Task: estimate the r²SCAN result for the (1 0 0) facet of cubic K$_{3}$Ca$_{12}$Bi$_{4}$Se$_{3}$Br$_{9}$ (space group Pm$\bar{3}$n).
Answer: ionization energy 3.49 eV

Q: What does HSE give for Ac4Be3O9 (space group P212121)?
A: The calculated band gap is 5.30 eV.